| compound | case | functional | remark | result |
|---|---|---|---|---|
| polar orthorhombic (Pca21) ZrO2 with Ca on 3.12% of the cation sites and compensating vacancies on 1.56% of the O sites | clamped to the polar phase's (111) plane at -1% biaxial strain, in its own lowest orientation, one quasi-random Zr31CaO63 cell | DFT (PBEsol) | not checked against measurements | computed band-gap energy (counting any defect levels) 3.51 eV |
| low-density non-crystalline InGaZnO₄ (mass density 5.53 g/cm³) | O atom (neighbours Zn at 1.87 Å (which has 4 O), In at 2.06 Å (5 O), In at 2.13 Å (6 O)), quenched structure 2, no defects, broadening of 1 eV, energy axis shifted so the ZnO peak matches experiment | r2SCAN with a full core hole | such values missed their lab check; a learned potential made the glass | leading-edge position of the O K-edge XAS at σ_abs = 0.25 Mb 531.63 eV; center of gravity of the O K-edge absorption from 528 to 548 eV 538.26 eV; O K-edge XANES peak energy (peak 1 of 2) 533.1 eV; position of the 2nd of 2 oxygen K-edge absorption peaks 537.4 eV |
| NH₂⁻ + MoO₂Cl fragmentation channel of gas-phase MoO₂Cl(NH₂)⁻ | - | ωB97M-V//ωB97X-D3(BJ) | not checked against measurements; a structure keeps a stray imaginary mode | D(0 K) 5.17 eV |
| w-AlN:(Ca,O) with Ca substituting 2.08% of cations and O substituting 2.08% of anions | fully relaxed, single Al₄₇CaN₄₇O SQS, single domain | DFT (PBEsol) | not checked against measurements | stiffness coefficient C11 365 GPa; stiffness coefficient C12 136 GPa; stiffness coefficient C13 108 GPa; stiffness coefficient C33 336 GPa; stiffness coefficient C44 107 GPa |
| tellurium-doped HfO₂ in the polar Pca2_1 phase, Te on 3.12% of cation sites | fully relaxed (zero stress), one Hf₃₁TeO₆₄ SQS realization, single ferroelectric domain, Voigt axes 1 ∥ long lattice vector and 3 ∥ P counted from fluorite | DFT (PBEsol) | not checked against measurements | stiffness coefficient C44 91 GPa; stiffness coefficient C55 92 GPa; stiffness coefficient C66 130 GPa |
| amorphous In-Zn oxide (In:Zn = 5:1) | O atom (bonded to 4 In at 2.17 to 2.31 Å) (the higher in coupling of 2 such), defect-free, quenched sample 2 | HSE06 on r2SCAN geometries | such values missed their lab check; a learned potential made the glass; the sign means little, as η is near 1 | ¹⁷O quadrupolar coupling constant C_Q 1.82 MHz |
| splitting of an adsorbed N₂ molecule into 2 N adatoms on Ru(0001) | - | RPBE//rev-vdW-DF2 | - | E_a from the adsorbed reactant 1.83 eV; E_TS relative to the gas-phase reactant 1.52 eV |
| ZnO:Hf (P6₃mc) with [Hf] = 5.9×10²⁰ cm⁻³ (1.39% of Zn sites) | neutral dopant in a 3m configuration, repeated periodically, cell clamped at the dopant-free r2SCAN lattice | r2SCAN meta-GGA | not checked against measurements | average first-shell distance around hafnium 1.961 Å; shortest bond length around Hf 1.960 Å; max. Hf NN distance 1.965 Å; distance of Hf from the ideal lattice position 0.10 Å; average first-nearest-neighbor (1NN) distance at the host site prior to substitution 1.973 Å |